Ge, substitutional tantalum, net spin 1 μB at charge 0 and 2 μB at charge -1 by DD-r2SCAN (remark: such values missed their lab check) -> vertical emission energy if radiative (electron capture at charge 0) 0.43 eV, vertical photoionization energy (electron release from charge -1) 0.49 eV, vertical emission energy if radiative (hole capture at charge -1) 0.22 eV, vertical photoionization energy (hole release from charge 0) 0.27 eV
hexagonal La<sub>2</sub>O<sub>3</sub> (space group P-3m1), manganese substituting for lanthanum, net spin 2 μB at charge +2 and 3 μB at charge +1 by HISS (remark: one charge is never the lowest (negative U); such values missed their lab check) -> vertical emission energy if radiative (electron capture at charge +2) 2.57 eV, vertical photoionization energy (electron release from charge +1) 5.77 eV
monoclinic HfO<sub>2</sub>, titanium interstitial defect, net spin 1 μB at charge +3 and 0 μB at charge +2 by HISS (remark: the spin is unsure; a lower electronic state was found; such values missed their lab check) -> vertical emission energy if radiative (electron capture at charge +3) 1.70 eV, vertical photoionization energy (electron release from charge +2) 3.83 eV
aluminum nitride (AlN), zirconium substituting for aluminum, net spin 0 μB at charge +1 and 1 μB at charge 0 by hybrid DFT (HSE06) (remark: such energies were too low in their lab check) -> vertical emission energy if radiative (electron capture at charge +1) 0.25 eV, vertical photoionization energy (electron release from charge 0) 1.82 eV, vertical emission energy if radiative (hole capture at charge 0) 3.78 eV, vertical photoionization energy (hole release from charge +1) 5.35 eV
indium phosphide (InP), gold substituting for indium, net spin 1 μB at charge -1 and 0 μB at charge -2 by HISS (remark: such values missed their lab check) -> vertical emission energy if radiative (electron capture at charge -1) 0.58 eV, vertical photoionization energy (electron release from charge -2) 0.90 eV, vertical emission energy if radiative (hole capture at charge -2) 0.83 eV, vertical photoionization energy (hole release from charge -1) 1.14 eV
gallium arsenide (GaAs), gallium vacancy, net spin 2 μB at charge -1 and 1 μB at charge -2 by hybrid DFT (HSE06) (remark: such energies were too low in their lab check) -> vertical emission energy if radiative (electron capture at charge -1) 0.67 eV, vertical photoionization energy (hole release from charge -1) 0.68 eV
quartz (SiO<sub>2</sub>) (space group P3<sub>2</sub>21), phosphorus substituting for oxygen, net spin 1 μB at charge +4 and 0 μB at charge +3, in a metastable form at charge +3 by DFT (r2SCAN) (remark: it has rearranged away from the named sites; one charge is never the lowest (negative U); a lower electronic state was found; an unsure charge correction; such energies were too low in their lab check) -> vertical emission energy if radiative (electron capture at charge +4) 3.07 eV, vertical photoionization energy (electron release from charge +3) 5.30 eV, vertical emission energy if radiative (hole capture at charge +3) 1.31 eV, vertical photoionization energy (hole release from charge +4) 3.53 eV
β-Ga<sub>2</sub>O<sub>3</sub>, carbon substituting for oxygen, on the O site with 3 Ga neighbours at a mean 1.91 Å, net spin 0 μB at charge +2 and 1 μB at charge +1, in a metastable form at charge +1 by DD-r2SCAN (remark: one charge is never the lowest (negative U); such values missed their lab check) -> vertical emission energy if radiative (electron capture at charge +2) 0.74 eV, vertical photoionization energy (electron release from charge +1) 3.58 eV
beta-Si<sub>3</sub>N<sub>4</sub>, silver substituting for silicon, net spin 3 μB at charge 0 and 2 μB at charge -1 by HISS (remark: such values missed their lab check) -> vertical emission energy if radiative (electron capture at charge 0) 4.60 eV, vertical photoionization energy (electron release from charge -1) 6.07 eV, vertical emission energy if radiative (hole capture at charge -1) 0.56 eV, vertical photoionization energy (hole release from charge 0) 2.03 eV
gallium nitride (GaN), scandium substituting for gallium adjacent to a gallium vacancy, net spin 2 μB at charge -1 and 1 μB at charge -2 by DFT (r2SCAN) (remark: such energies were too low in their lab check) -> vertical emission energy if radiative (electron capture at charge -1) 0.66 eV, vertical photoionization energy (electron release from charge -2) 1.43 eV, vertical emission energy if radiative (hole capture at charge -2) 0.93 eV, vertical photoionization energy (hole release from charge -1) 1.70 eV
indium gallium zinc oxide (InGaZnO<sub>4</sub>) (space group P2/m), fluorine interstitial defect adjacent to a hydrogen interstitial defect, with its cations ordered, net spin 2 μB at charge +2 and 1 μB at charge +1 by DD-r2SCAN (remark: the same atoms are lower as another defect; such values missed their lab check) -> vertical emission energy if radiative (electron capture at charge +2) 2.09 eV, vertical photoionization energy (hole release from charge +2) 1.99 eV
4H-SiC (space group P63mc), B on C's site, on the quasi-cubic site of C, net spin 2 μB at charge +1 and 1 μB at charge 0 by DD-r2SCAN (remark: such values missed their lab check) -> vertical emission energy if radiative (electron capture at charge +1) 2.89 eV, vertical photoionization energy (hole release from charge +1) 0.61 eV
alpha-Al<sub>2</sub>O<sub>3</sub>, palladium substituting for aluminum, net spin 0 μB at charge +1 and 1 μB at charge 0 by DFT (r2SCAN) (remark: such energies were too low in their lab check) -> vertical emission energy if radiative (electron capture at charge +1) 3.52 eV, vertical photoionization energy (electron release from charge 0) 5.99 eV, vertical emission energy if radiative (hole capture at charge 0) 1.16 eV, vertical photoionization energy (hole release from charge +1) 3.63 eV
Si, arsenic interstitial defect, net spin 0 μB at charge +1 and 1 μB at charge 0 by DD-r2SCAN (remark: such values missed their lab check) -> vertical emission energy if radiative (electron capture at charge +1) 0.52 eV, vertical photoionization energy (electron release from charge 0) 1.12 eV, vertical photoionization energy (hole release from charge +1) 0.63 eV
cubic diamond (C), hydrogen interstitial defect, net spin 0 μB at charge +1 and 1 μB at charge 0 by HISS (remark: such values missed their lab check) -> vertical emission energy if radiative (electron capture at charge +1) 2.96 eV, vertical photoionization energy (electron release from charge 0) 4.47 eV, vertical emission energy if radiative (hole capture at charge 0) 1.55 eV, vertical photoionization energy (hole release from charge +1) 3.06 eV
monoclinic ZrO2 (space group P21/c), Re on Zr's site, net spin 1 μB at charge -2 and 0 μB at charge -3 by hybrid DFT (HSE06) (remark: one charge is never the lowest (negative U); the spin is unsure; the host also self-traps holes; such energies were too low in their lab check) -> vertical emission energy if radiative (hole capture at charge -3) 3.82 eV
zinc-blende SiGe, antimony substituting for silicon adjacent to a germanium vacancy, an ordered alloy, net spin 1 μB at charge 0 and 0 μB at charge -1 by DFT (r2SCAN) (remark: the same atoms are lower as another defect; may be a broken-symmetry spin state; it has rearranged away from the named sites; a lower electronic state was found; such energies were too low in their lab check) -> vertical emission energy if radiative (electron capture at charge 0) 0.27 eV, vertical photoionization energy (hole release from charge 0) 0.50 eV
hafnium zirconium oxide (HfZrO<sub>4</sub>) (space group Pc), oxygen vacancy, on the O site with 2 Hf + 2 Zr neighbours at a mean 2.19 Å, net spin 1 μB at charge +1 and 0 μB at charge 0, in a metastable form at charge +1 by DFT (r2SCAN) (remark: the host also self-traps holes; such energies were too low in their lab check) -> vertical emission energy if radiative (hole capture at charge 0) 2.16 eV, vertical photoionization energy (hole release from charge +1) 3.94 eV
magnesium oxide (MgO), phosphorus substituting for oxygen, net spin 1 μB at charge 0 and 0 μB at charge -1 by DD-r2SCAN (remark: such values missed their lab check) -> vertical emission energy if radiative (electron capture at charge 0) 3.20 eV, vertical photoionization energy (electron release from charge -1) 5.47 eV, vertical emission energy if radiative (hole capture at charge -1) 3.15 eV, vertical photoionization energy (hole release from charge 0) 5.42 eV
bixbyite In<sub>2</sub>O<sub>3</sub> (space group Ia-3), interstitial oxygen, net spin 1 μB at charge -1 and 0 μB at charge -2 by hybrid DFT (HSE06) (remark: one charge is never the lowest (negative U); the host also self-traps holes; such energies were too low in their lab check) -> vertical emission energy if radiative (hole capture at charge -2) 0.96 eV
zinc oxide (ZnO), nitrogen substituting for oxygen, net spin 2 μB at charge +1 and 1 μB at charge 0 by hybrid DFT (HSE06) (remark: one charge is never the lowest (negative U); such energies were too low in their lab check) -> vertical emission energy if radiative (electron capture at charge +1) 1.37 eV, vertical photoionization energy (hole release from charge +1) 1.18 eV